vdW-DF run on CuNiCo4 (P3m1) (remark: doubtful: it includes the strain energy of another functional's geometry) finished: heat of formation = 0.11 eV atom⁻¹
HSE03 run on Sc8Te (10-10) surface (P-62m), 7.2 Å thick finished: WF = 3.40 eV
r2SCAN-L run on Al4Ni2IrRu (R-3m) finished: average DOS within approximately ±0.4 eV of the Fermi level = 0.478 states/eV per atom
rMS-RPBEl run on ordered ScSi0.75Ge0.25 (Cm) (remark: doubtful: it includes the strain energy of another functional's geometry) finished: mixing energy relative to ScSi and ScGe in the Cmcm structure = 5.767 meV/atom
LDA run on SnSTe (Pmc21) finished: cell volume per atom = 25.6 Å3/atom
r2SCANh run on cubic titanium(IV) sulfide, Si incorporated on the Ti sublattice, 1 of 16 replaced finished: theoretical widest band gap in the vicinity of the Fermi level = 0.324 eV, theoretical energy gap between occupied and unoccupied states = 0.324 eV; vs lab value: undoped TiS2 (C6 (CdI2 type), P-3m1): optical gap = 0.7 eV (298 K, near-stoichiometric, slightly Ti-rich)
GGA-PBEsol run on cobalt (Co) (P6/mmm), (0001) facet, 4.0 Å thick finished: average DOS within approximately ±0.2 eV of the Fermi level = 1.466 states/eV per atom, electron spin polarization in an energy window around EF = -70.85 %, highest spin magnetic moment among all atomic sites = 1.825 Bohr magnetons, orbital contribution to the magnetic moment of the most magnetic element = 0.071 Bohr magnetons
GW (G0W0 from r2SCAN) run on wurtzite-stannite HgCu2SiS4 finished: theoretical widest band gap in the vicinity of the Fermi level = 1.048 eV, theoretical energy gap between occupied and unoccupied states = 1.048 eV